{"compound": "one Pb atom on free-standing monolayer 1H-WS2 with two S vacancies, one in each face and as close as they can be", "system": "where it lands, in a periodic sheet of 79 atoms", "method": "r2SCAN+rVV10", "highest filled level relative to the vacuum (on the atom's side) [eV]": -5.03, "lowest empty level relative to the vacuum (on the atom's side) [eV]": -4.44}
{"compound": "diamond cubic Si", "space_group": "Fd-3m", "system": "interstitial Fe next to interstitial H, charge 0, spin 3/2, about Cs symmetry, nucleus: Si with 3 Si at 2.36 to 2.42 Å and 1 Fe at 2.44 Å, 2.44 Å from the atom with the most spin", "method": "DD-PBE0 on HSE06 geometries", "net spin on the atom (in its Voronoi cell) [electrons]": 0.128}